Calculated properties

Hf<sub>6</sub>TlGaN (space group F-43m, #216) by HSE12s -> calculated band gap 0.00 eV
RbRhS2 (space group R3m) by r2SCAN meta-GGA -> density 4.947 g/cm³, mean distance to the nearest neighbour 2.615 Å, lattice constant a 3.691 Å, lattice constant c 21.54 Å, mean distance from the Rb site to its 16 nearest neighbours 3.602 Å
Pd2CdAuZn (space group Cmcm) by r2SCAN meta-GGA -> formation energy -0.44 eV/atom
C<sub>14</sub>H<sub>16</sub>Cl<sub>2</sub>N<sub>2</sub>O<sub>6</sub> (space group P-1, #2), at 4 GPa by r²SCAN+D3(BJ)-ATM -> calculated smallest direct gap 1.569 eV
Ti2Mo2Ru (space group I4/mmm), +2.4% uniaxial strain along [100] by r2SCAN meta-GGA -> lattice constant c 15.61 Å, density 8.371 g/cm³, mean distance to the nearest neighbour 2.675 Å, shortest distance from Ru to its first shell of neighbours 2.685 Å, longest distance from Ru to its first shell of neighbours 2.685 Å, mean transverse strain -0.514 %
Sc<sub>4</sub>FeCo (space group P4/mmm, #123) by PBEsol+DMFT -> largest lasting moment of a d shell in the paramagnet 0.402 μB, largest instantaneous moment of a d shell 1.642 μB, mass enhancement of the quasiparticles 1.329
Ag<sub>2</sub>Pt<sub>2</sub>Ga (space group Immm, #71) by r2SCAN meta-GGA -> formation energy -0.24 eV/atom
C<sub>8</sub>H<sub>6</sub>N<sub>2</sub>O<sub>2</sub>Te<sub>4</sub> (space group P-1, #2), -1% biaxial strain in the (010) plane by HSE06+D3(BJ) -> volume 13.7 Å³/atom
KLiNb2S6 (space group R3) by MACE-MPA-0 (machine-learned potential) -> volume 25.7 Å³/atom
Zr<sub>2</sub>GeSbTe<sub>2</sub> (space group P-4m2, #115) by rev-vdW-DF2 -> formation energy -0.77 eV/atom
PdNi<sub>6</sub>Co<sub>3</sub>Sn<sub>2</sub> (space group P-3m1, #164), on the lattice of PdNi6Au3Sn2 by r2SCAN meta-GGA -> net magnetic moment 0.68 μB/atom
NaLiZrF<sub>6</sub> (space group P312, #149) by DFT-LDA (remark: doubtful) -> hole mass (harmonic mean over directions) 2.215 m_e
ordered Cd<sub>0.375</sub>Hg<sub>0.25</sub>Zn<sub>0.375</sub>S (space group P3m1, #156), -0.5% uniaxial strain along [0001] by r2SCAN meta-GGA -> mean transverse strain 0.167 %
Mn3Zn (space group R-3m) by PET-OMat-S (machine-learned potential) -> volume 11.7 Å³/atom
VMo2Si3C6 (space group P3m1) by TASK (remark: doubtful: the average over energy may be far from the value at the Fermi level itself, and can even change the other way) -> density of states within about 0.4 eV of the Fermi level 0.400 states/eV per atom
YPd<sub>5</sub>Al<sub>4</sub> (space group P4/mmm, #123) by DFT-LDA (remark: doubtful) -> density of states within about 0.2 eV of the Fermi level 0.400 states/eV per atom